Computed values

compound	space group	system	method	remark	result
Cl at the coincidence interface of Ru(0001) with Ta-terminated WC-type TaN(0001)	-	one solute atom per 1.01 nm², matched at 16:13 surface cells, rotated by 13.9°, TaN strained by 2.2% and 2.2%	r2SCAN	not checked against measurements; an idealized interface, with no sites tried inside the TaN; the host has moments that may be an artifact; the conductor would break within itself first	fracture-surface segregation energy of a solute from a substitutional site in bulk Ru to the TaN fracture surface, negative if bound -7.70 eV
Fe_4 cluster on a 1T-HfS2 monolayer	-	lowest form found, unreacted with the surface	rev-vdW-DF2	the same calculation in r2SCAN+rVV10 missed its lab check; rests on an intact structure that is metastable against reacting with the surface	energy to split into supported clusters of 2 and 2 atoms 0.80 eV
clean Ru(0001) surface	-	gain peak (mostly the C-C stretch of CH bonded to two C and Ru; the 2nd highest in wavenumber of 3 such) in the infrared difference spectrum (after less before, reacting groups only, field normal to the surface, 20 cm-1 line width) of the step RuCp2 → C10H9Ru* + H* (RuCp2 dissociates at a C-H bond of a ring), 1.0 nm² cell	r2SCAN+rVV10	not checked against measurements; the product may have lower forms	increase in infrared intensity per cell (equivalent single line of the same height) 3.9 km/mol
α-quartz SiO2(10-10) surface with 7.6 vicinal silanols/nm²	-	band of the antisymmetric Si-O stretch of O bonded to two Si (one mode per cell) at the reacting site after the step O-H* + SiMe3(NMe2) → O-SiMe3* + HNMe2, 1.3 nm² cell	rev-vdW-DF2	the product may have lower forms	average bond length for the stretching mode 1.658 angstrom
a shorted capacitor of polar (Pca21) ZrO2 (001) between Ag(111) electrodes	-	8 cation planes thick, fcc Ag strained to fit the film, abrupt single-domain model, polarization counted from cubic fluorite	LDA on r2SCAN+rVV10 geometries	not checked against measurements; the electrode is strained by up to 5.3%	out-of-plane electric field in the film (negative when opposite to the polarization) -0.4 MV/cm
amorphous HfO2 surface at a coverage of 6.7 F atoms per nm²	-	reacted XeF2 (split into Xe (with no bond to the surface) and 2 × F (on Hf)), coverage 0.84 per nm²	r2SCAN on r2SCAN+rVV10 geometries	one small patch, and a learned potential made the glass; the surface is metastable, as it has a lower form; other products may be lower	E_vac(with adsorbate) − E_vac(without adsorbate) 0.32 eV
substrate-free Hf0.5Zr0.5O2 film 8 cation layers thick, cut parallel to the (100) plane of the tetragonal P42/nmc crystal	-	indexed on a 3.6 × 3.6 × 5.2 Å cell, Hf and Zr in alternate planes, with 1 × (3 O replaced by 2 N) on each face per 37 Å² cell	one-shot HSE06 on r2SCAN+rVV10 orbitals and geometries	not checked against measurements	E(parent bulk) − E(monoclinic P21/c bulk) 125.5 meV per cation
subsurface interstitial F under the W(100) surface	-	1.2 F atoms/nm², most stable site up to 2.15 Å deep	RPBE on rescaled rev-vdW-DF2 geometries	the same calculation in rev-vdW-DF2 missed its lab check on pure metals	energy of absorption per F atom from HF gas, releasing ½ H2 gas (negative for exothermic uptake) 5.19 eV; energy referenced to fluorine adsorbed on the surface 6.80 eV
C diffusion along the Σ11 (113)[1-10] symmetric tilt grain boundary in fcc Ir	-	-	PBEsol	the same calculation in r2SCAN missed its lab check	barrier to interstitial diffusion of C along [1-10] 1.26 eV; barrier to interstitial diffusion of C along [33-2] 1.39 eV
gaseous TaOI	-	name: iodooxotantalum	binary-encounter-Bethe (BEB) theory on Hartree-Fock orbitals with an ωB97M-V threshold	not checked against measurements; a ground state's spin is unsure	total electron impact ionisation cross-section at 8 eV 0.0118 Å²
a-InZnO (In:Zn = 1:5)	-	O atom (bonded to 4 Zn; 3.18 Å from the defect) at interstitial H (charge -1; as H on metal; nearest metals Zn at 1.7 Å, Zn at 1.7 Å, Zn at 1.9 Å, Zn at 3.1 Å and Zn at 3.2 Å)	HSE06 on r2SCAN geometries	such values missed their lab check; a learned potential made the glass; usually not the lowest form at this charge; the sign means little, as η is near 1	¹⁷O quadrupolar coupling constant C_Q 3.08 MHz
adsorbate-free cubic-phase TaN(100) with structural distortion	-	I atom (bonded to Si, and to Ta of the surface; one of 2 alike) of intact adsorbed SiH2I2, coverage 0.65 per nm²	PBEsol ΔSCF on r2SCAN+rVV10 geometries	not checked against measurements; the thin slab distorts; the surface is metastable, as it has a lower form; the slab is probably too thin, so it may be 0.4 eV off; at best metastable, as a reacted form is lower	I 3d5/2 BE shift (after adding the work function of the surface without adsorbates, reference: I attached to Si in SiH2I2 vapor) -2.84 eV
hydrogen interstitial defect in amorphous In-Al-Zn oxide of metal composition In:Al:Zn = 3:1:2	-	154-atom sample no. 1, Fermi level at the conduction band minimum, against ½H2	HSE06	a learned potential made the glass; the activation energy is too high, to judge by measurements on In-Ga-Zn oxides	formation energy of the most stable site plus percolation barrier for migration, charge +1 0.27 eV
the second intermediate in the aqueous cleavage of the Si-C bond of Si(OH)3-CH2SiH3 (a cluster model of SiC or SiCO) by HF	-	6 further explicit waters, etchant at 1 mol/L, dissociative path; at this point: with the bond broken and nothing in its place	B3LYP-D4/C-PCM	-	Si–C distance to the leaving group 3.753 angstrom
theta-aluminum oxide	-	Va_O-N_O complex, charge 0, spin 1/2, on the O site with 3 Al at a mean 1.83 Å and the O site with 4 Al at a mean 1.93 Å, about Cs symmetry, nucleus: O with 4 Al at 1.78 to 1.99 Å, 1.78 Å from the atom with the most spin	r2SCAN on HSE06 geometries	this charge is never the stable one; in a test radical the isotropic part was over 25% off the all-electron value	isotropic part of the ¹⁷O hyperfine tensor -20.8 MHz; anisotropic part b of the ¹⁷O hyperfine interaction (A∥ = a_iso + 2b) -3.67 MHz
3C-SiC (space group F-43m) doped with 1.5×10²¹ cm⁻³ Pb occupying 3.12% of the Si sites	-	periodic array of neutral dopants, at the undoped r2SCAN lattice, no spin-orbit coupling	LAK on r2SCAN geometries	not checked against measurements	energy of the lowest VBM-derived level in the doped crystal relative to the undoped VBM -0.609 eV; spectral weight of the lowest sublevel of the split valence band edge 13 %; Ev(doped) − Ev(undoped) for the second-lowest sublevel of the split edge 0.077 eV; second-lowest-sublevel spectral weight of the split valence band edge Ev 83 %
a-GaZnO (Ga:Zn = 2:1)	-	O atom (neighbours Ga at 1.81 Å (which has 4 O), Ga at 1.85 Å (4 O), Ga at 2.17 Å (4 O); 2.59 Å from the defect) at an O vacancy with one H 2.6 Å away (charge -1; as H on metal; the missing O was bonded to 3 Ga; the metals nearest to the vacant site are Ga at 1.4 Å, Ga at 1.6 Å, Ga at 2.2 Å, Ga at 3.4 Å and Zn at 3.4 Å)	r2SCAN	not checked against measurements; a learned potential made the glass; metals trap two of the electrons; without the cell's charged background, about 0.2 eV higher per unit of positive charge; with the core hole its sign may differ	O 1s binding energy shift without final-state effects, relative to the O average in the defect-free film -0.17 eV; change in the atom's initial-state O 1s binding energy on introducing the defect -1.10 eV
gallium(III) arsenide	F-43m, No. 216	Ga replacing As at the Ga-core 60-degree full dislocation, Burgers vector 1/2⟨110⟩, line along ⟨110⟩, glide plane (111), core structure: glide set, with a 5/7 ring and a single period, one defect per 16.0 Å of line	dielectric-dependent r2SCAN hybrid on r2SCAN geometries	the same calculation in r2SCAN missed its lab check in Si; includes the potential of a charged line, which depends on the cell	defect–dislocation binding energy at midgap EF, q = -2 at the core and q = -1 in the bulk, positive for attraction 1.15 eV
AlP:Si (F-43m, [Si] = 1.5×10²¹ cm⁻³, 6.25% of the Al sublattice)	-	periodic array of neutral dopants, at the undoped r2SCAN lattice, no spin-orbit coupling	HSE06 on r2SCAN geometries	this method missed its lab check	m*e,opt of the undoped host in the RBA at matched carrier density 0.444 m_0; unscreened intraband plasma energy ħω_p of the dopant-free host with the Fermi level rigidly shifted to the same electron density 2.17 eV
H-covered In0.5Ga0.5P(001)-2×2	-	band of the rock of CH3 bonded to Zn (2 modes per cell) at the reacting site after the step Zn(CH3)2(g) + H* → ZnCH3* + CH4(g) (at a surface P atom; with one H on each dimer), 1.3 nm² cell	rev-vdW-DF2	not checked against measurements; the product may have lower forms	IR band intensity per simulation cell (electric field along the surface normal) 4.4 km/mol
baddeleyite (zirconium dioxide)	-	point defect Pt_Zr, net spin 1 μB at charge -3 and 0 μB at charge -4, in a metastable form at charge -3	DD-r2SCAN	it has rearranged away from the named sites; one charge is never the lowest (negative U); such values missed their lab check	vertical luminescence energy for conduction-band electron capture, initial defect charge -3 0.47 eV; E_opt (vertical), electron photoionization to the conduction band from charge -4 3.26 eV
isolated Pd adatom on Mo(100)	-	-	PBEsol	the same calculation in r2SCAN+rVV10 missed its lab check on barriers	lowest hopping diffusion barrier 0.758 eV
clean GaP(110) slab	-	etch step CF3I(g) → CF2 (on 1 Ga) + F (on 1 Ga) + I (on 1 P) (CF3I breaking its C-I bond), 1.25 nm² cell	transition-state theory on rev-vdW-DF2//r2SCAN+rVV10	not checked against measurements	log10 of the pseudo-first-order rate constant in s⁻¹ per free site, from the gas at 1 Torr and 25 °C -8.9; log10 of the pseudo-first-order rate constant in s⁻¹ per free site, from the gas at 1 Torr and 250 °C -4.3; log10 of the pseudo-first-order rate constant in s⁻¹ per free site, from the gas at 1 Torr and 600 °C -1.6; log10 of the kinetic constant in s⁻¹ for the adsorbed molecule passing over the barrier at 25 °C -6.6; log10 of the kinetic constant in s⁻¹ for the adsorbed molecule passing over the barrier at 250 °C 1.8; log10 of the kinetic constant in s⁻¹ for the adsorbed molecule passing over the barrier at 600 °C 6.3
amorphous Si40C44H60 (SiC:H, [H] = 42 at.%)	-	reaction Si-CH3 + HBr → Si-Br + CH4 of one molecule with one Si-CH3 bond, at one 1.89 Å bond picked for a low product, with the attacked Si bonded to 4 C, and the leaving C to 3 H and 1 Si at angles of 104°, 109° and 122° to the bond	PBE0-D3(BJ) on r2SCAN+rVV10 geometries	the glass is a bond-switching model	computed Eg (Γ point, unreacted cell without the molecule) 4.32 eV; computed zone-centre energy gap of the cell before the neighbouring molecule reacts 4.31 eV; computed Eg (supercell, Γ, product state) 4.33 eV